Simulation summary

Within HSE06+D3(BJ), a nanosheet of rhombohedral antimony(III) selenide in R-3m (layer count 2) (remark: doubtful: the step to a band edge, which was taken from another method's bands, may not hold here) is found to have an E_vac − E_CBM of 4.8 eV. In the lab, Sb2Se3 (Pnma) shows an electron affinity of 4.15 eV.
the (010) orthorhombic SnSiO4 surface in Cmmm (12.9 Å slab) was studied in DFT (PBE), where its E_vac − E_CBM equals 5.7 eV.
the (0001) ilmenite LN surface (18.9 Å slab) was studied in DFT (PBEsol), where its E_vac − E_CBM equals 2.8 eV. When LiNbO3 (R3c) is measured, the electron affinity is 1.5 eV.
Within r2SCAN meta-GGA, the (100) surface of In2Ga3Sb5 in Imm2 (6.7 Å film) is found to have an E_vac − E_CBM of 4.4 eV.
Within PBE+D3(BJ), the (11-20) rhombohedral Cd2Hg2SeTe3 surface in R3m (6.9 Å slab) is found to have an E_vac − E_CBM of 4.0 eV.
the (11-20) trigonal In2GaP3 surface in P3m1 (6.1 Å slab) was studied in r2SCAN meta-GGA, where its E_vac − E_CBM equals 4.6 eV.
Within DFT (PBE), the (010) surface of Ge2SiN4 in P21/m (4.6 Å film) is found to have an E_vac − E_CBM of 5.5 eV.
Within HSE06@PBE, a nanosheet of rhombohedral BiSbSeTe2 in R3m (layer count 3) (remark: doubtful) is found to have an E_vac − E_CBM of 4.5 eV.